Calculated properties

r2SCAN+rVV10 gives the Zr3Si(110) (P42/n)/AlP(110) (F-43m) interface (remark: this method failed a lab check: work of separation) a work of separation per unit area of 2.74 J m⁻².
r2SCAN+rVV10 predicts that the Ta(110) (Im-3m)/KPrTe2(10-14) (R-3m) interface has a shortest nearest-neighbor distance across the interface of 2.84 Å and an interface dipole potential step ΔV of 1.50 eV.
r²SCAN predicts that a TiN contact on c-BN(110) has a γ_int of 4.12 J m⁻².
r²SCAN predicts that a VGe2 contact on Si(001) has a γ_int of 1.09 J m⁻².
r2SCAN+rVV10 predicts that the Fe(100) (Im-3m)/SrTe(100) (Fm-3m) interface has a shortest nearest-neighbor distance across the interface of 2.92 Å and an interface dipole potential step ΔV of 1.02 eV.
r2SCAN+rVV10 with HSE06 band edges predicts that a bilayer with BiITe on top of ZrNCl (remark: this method failed a lab check: barrier for holes) has a VBO (ZrNCl relative to BiITe) of -1.637 eV.
r2SCAN+rVV10 gives the MgF2(100) (P42/mnm)/Mg2V2O7(001) (P-1) interface a work of separation per unit area of 0.78 J m⁻², a shortest nearest-neighbor distance across the interface of 1.90 Å and an interface dipole potential step ΔV of 0.60 eV.
r2SCAN+rVV10 with HSE06 band edges gives Fm-3m NbN(100) on I-42d CuAlTe2(001) (remark: this method failed a lab check: a barrier's change between two metals on one substrate) a Schottky barrier to the conduction band of 1.06 eV and a Schottky barrier to the valence band of 1.05 eV.
r²SCAN predicts that a crystalline Ti3TaN4 electrode on a-Al2O3, with 7 interfacial O atoms per nm² (remark: a learned potential made the glass; this method failed its lab check) has an effective work function of 5.390 eV.
r²SCAN predicts that the 4H-SiC/a-HfMgO3 interface (remark: a learned potential made the glass) has a gate insulator density ρ_ins of 6.857 g/cm3 and an electronic contribution to the insulator's dielectric constant of 3.622.
r2SCAN+rVV10 predicts that the TiN(100) (Fm-3m)/CaF2(110) (Fm-3m) interface has a shortest nearest-neighbor distance across the interface of 2.12 Å and an interface dipole potential step ΔV of 1.36 eV.
r2SCAN+rVV10 gives the Ca3BiN(110) (Pm-3m)/GeTe(11-20) (R3m) interface a work of separation per unit area of 0.67 J m⁻², a shortest nearest-neighbor distance across the interface of 2.93 Å and an interface dipole potential step ΔV of -2.21 eV.
r2SCAN+rVV10 predicts that the K2O(111) (Fm-3m)/Rb2Te(111) (Fm-3m) interface has a work of separation per unit area of 0.24 J m⁻², a shortest nearest-neighbor distance across the interface of 2.76 Å and an interface dipole potential step ΔV of -0.51 eV.
r2SCAN+rVV10 gives the MnIr(101) (P4/mmm)/LaRu2(111) (Fd-3m) interface a work of separation per unit area of 3.20 J m⁻², a shortest nearest-neighbor distance across the interface of 2.61 Å and a ΔΦ (MnIr relative to LaRu2) of 2.13 eV.
r2SCAN with hybrid band edges predicts that the GaN/a-NbTaO5 interface (remark: a learned potential made the glass; this method failed a lab check: barrier for electrons) has a conduction band offset (CBO, barrier for electrons) of 0.725 eV.
r²SCAN predicts that a PtTe contact on ZnO(000-1) has a γ_int of 1.10 J m⁻².